Computed values

Task: estimate the HSE06 on r2SCAN geometries result for an O atom (bonded to 3 In; 3.63 Å from the defect) at interstitial H (charge -1; as a hydroxyl; nearest metals In at 2.4 Å, In at 2.5 Å, In at 2.7 Å, In at 2.9 Å and Ga at 3.2 Å) in amorphous In-Ga-Zn oxide (In:Ga:Zn = 10:1:1) (remark: such values missed their lab check; a learned potential made the glass; it may ionize in a larger cell; metals trap two of the electrons, and in HSE06 such forms are almost never as stable as charge +1; includes a lasting rearrangement of the glass).
Answer: quadrupole coupling C_Q of ¹⁷O 3.42 MHz

Task: estimate the r2SCAN+rVV10 result for wurtzite-structure GaN with 33.3% of its cation sites occupied by Lu ((0001) film at +1% biaxial strain, one quasi-random Ga32Lu16N48 cell, uniform polarization reversal through the layered hexagonal structure).
Answer: mean travel of the anions relative to the cations 1.120 Å and effective charge of an anion over its travel -3.06 e

Task: estimate the ωB97X-D3(BJ) result for the gas-phase protolysis Si(CH3)3(N(CH3)2) + HBr → SiBr(CH3)3 + HN(CH3)2.
Answer: reaction entropy at 298 K and 1 bar 14.6 J/(mol K) and zero-point contribution to the reaction enthalpy 13.8 kJ/mol

Task: estimate the ωB97M-V/C-PCM//B3LYP-D4 result for the cleavage of the Si–Cl bond in Si(SiH3)3–Cl (a cluster model of halogen-etched silicon) by HF in aqueous solution (no further explicit waters, etchant at 1 mol/L, direct path with no adduct) (remark: this method missed its lab check).
Answer: Gibbs energy barrier at 25 °C (largest rise from the reactants or any minimum reached first) 151.8 kJ/mol and log10 of the Eyring rate per bond in s⁻¹ (25 °C, 1 mol/L of etchant) -13.8

Q: What does r2SCAN with semicore states give for an In atom (bonded to 5 O at 2.05 to 2.31 Å) in amorphous In-Zn oxide (In:Zn = 2:1) (defect-free, quenched sample 8) (remark: such values missed their lab check, which had only other elements; a learned potential made the glass)?
A: The quadrupole coupling C_Q of ¹¹⁵In is 252 MHz.

Task: estimate the DFT-r2SCAN result for an In atom (bonded to 6 O; 3.40 Å from the defect) at an O vacancy with two H 4.1 and 4.2 Å away (charge 0; as two H on metals; the missing O was bonded to 4 In; the metals nearest to the vacant site are In at 2.3 Å, In at 2.6 Å, In at 2.6 Å, In at 2.8 Å and Zn at 3.0 Å) in amorphous In-Zn oxide (In:Zn = 1:2) (remark: not checked against measurements; a learned potential made the glass; with the core hole its sign may differ).
Answer: initial-state In 1s binding-energy shift (relative to its element's mean in the defect-free film) -0.17 eV and initial-state In 1s binding-energy shift (relative to the same atom without the defect) -0.16 eV

Q: What does transition-state theory on RPBE with PBEsol's prefactor give for a single adatom of Ru at a step of type A (square microfacet) on Ru(0001), its edge row having Si in every third site (remark: the same calculation in r2SCAN+rVV10 missed its lab check on barriers; functionals disagree on its spin; the added element's arrangement is assumed)?
A: The rate per path of descending the step by a hop (25 °C) is 6.8 s⁻¹, the rate per path of descending the step by a hop (100 °C) is 1400 s⁻¹, the rate per path of descending the step by a hop (250 °C) is 660000 s⁻¹ and the rate per path of descending the step by a hop (400 °C) is 1.9e+07 s⁻¹.

Q: What does r2SCAN with HSE06 band edges give for interstitial Fe in HfZrO4 (space group P21, monoclinic) (an ordered alloy) (remark: a lower state may be missing)?
A: The lowest stable charge is -2 e.

Task: estimate the LAK on r2SCAN geometries result for GaAs (F-43m) with Cl on 3.12% of the As sites (6.9×10²⁰ cm⁻³) (periodic array of neutral dopants, at the undoped r2SCAN lattice, site symmetry mm2, no spin-orbit coupling) (remark: not checked against measurements).
Answer: shift on doping of the lowest level into which the valence band edge splits -0.111 eV, spectral weight of the lowest level into which the valence band edge splits 59 %, shift on doping of the second-lowest level into which the valence band edge splits 0.074 eV and spectral weight of the second-lowest level into which the valence band edge splits 29 %

Task: estimate the HSE06 on r2SCAN+rVV10 geometries result for cubic (zinc blende) Al0.67Sc0.33N with 2.08% cation substitution by Zn and 2.08% anion substitution by O (stress-free, one quasi-random Al31Sc16ZnN47O cell) (remark: not checked against measurements).
Answer: energy relative to the wurtzite phase 107.1 meV per formula unit

Task: estimate the DFT-r2SCAN result for Se-doped BP (F-43m, 6.25% of P sites substituted, 2.7×10²¹ cm⁻³) (periodic array of neutral dopants, at the undoped r2SCAN lattice, no spin-orbit coupling) (remark: the same calculation in HSE06 missed its lab check).
Answer: computed change in the band gap on doping (between the host-like band edges) -0.016 eV

Q: What does rev-vdW-DF2 give for cyclo[CH(SiCl)CHCHCHCH] adsorbed on Si/Ti-terminated Ti5Si3(0001) (remark: this method missed its lab check; the program warned about an electronic state; some starts fell apart, so it may be short-lived)?
A: The formation energy (against HCl(g), SiH4(g), CH4(g) and H2(g)) is 2.86 eV.